First-principles data

orthorhombic Li2KF3 (space group Immm, orthorhombic), +1.6% biaxial strain parallel to (010), zero out-of-plane strain
functional: HISS
lowest optical phonon at the zone centre (negative if imaginary): 120.3 cm⁻¹

AuAg (space group P-6m2)
functional: HSE12s
lowest optical phonon at the zone centre (negative if imaginary): 102.0 cm⁻¹

BaSr2S3 (space group Immm)
functional: PET-OMat-S (machine-learned potential)
lowest optical phonon at the zone centre (negative if imaginary): -90.65 cm⁻¹

orthorhombic TiYB4 (space group Immm, orthorhombic)
functional: GGA-PBEsol
lowest optical phonon at the zone centre (negative if imaginary): 225.2 cm⁻¹
electron-phonon coupling constant λ: 0.265
electrons' mean free path at 300 K: 12.66 nm

tetragonal Al3CuRu2 (space group P4/mmm, tetragonal)
functional: DFT-LDA
lowest optical phonon at the zone centre (negative if imaginary): 121.7 cm⁻¹

tetragonal perovskite strontium hafnate, +1% (001) biaxial strain
functional: r²SCAN
lowest optical phonon at the zone centre (negative if imaginary): -90.29 cm⁻¹
mean electronic relative permittivity: 4.075
long-wavelength refractive index (mean over directions): 2.019
birefringence (extraordinary less ordinary index): 0.027

orthorhombic silicon diselenide (space group Ibam, orthorhombic), pressure: 2 GPa
functional: HSE06+D3
lowest optical phonon at the zone centre (negative if imaginary): 65.22 cm⁻¹

NiY2GeO6 (space group R-3)
functional: r²SCAN
lowest optical phonon at the zone centre (negative if imaginary): 54.02 cm⁻¹

orthorhombic Zn3MgS3Te (space group Pmn2_1, orthorhombic)
functional: HSE
lowest optical phonon at the zone centre (negative if imaginary): 56.15 cm⁻¹

hexagonal In6AgPt (space group P-6m2, hexagonal)
functional: PET-OMAD-S (machine-learned potential)
lowest optical phonon at the zone centre (negative if imaginary): -53.60 cm⁻¹

cubic antiperovskite Ca3GeO, [001] axis strained uniaxially by +0.75%
functional: GGA-PBEsol
lowest optical phonon at the zone centre (negative if imaginary): 101.5 cm⁻¹

tetragonal cesium tetrafluoroaluminate (space group P4/mmm, tetragonal), at the lattice parameters of RbAlF4
functional: BEEF-vdW
lowest optical phonon at the zone centre (negative if imaginary): 89.40 cm⁻¹

rhombohedral Zn3Cu2 (space group R-3m, rhombohedral)
functional: PET-MAD-S 1.6 (machine-learned potential)
lowest optical phonon at the zone centre (negative if imaginary): 99.29 cm⁻¹

monoclinic BiLaNa2S4 (space group P2/m, monoclinic), [100] axis strained uniaxially by +1.5%
functional: GGA-PBEsol
lowest optical phonon at the zone centre (negative if imaginary): 54.60 cm⁻¹
mean electronic relative permittivity: 6.620
long-wavelength refractive index (mean over directions): 2.573

orthorhombic AlB3P2Sb2 (space group Cmm2, orthorhombic), pressure: 12 GPa
functional: PET-MAD-S 1.6 (machine-learned potential)
lowest optical phonon at the zone centre (negative if imaginary): 85.29 cm⁻¹

rhombohedral Al3AgZr2 (space group R-3m, rhombohedral)
functional: HSE
lowest optical phonon at the zone centre (negative if imaginary): 114.7 cm⁻¹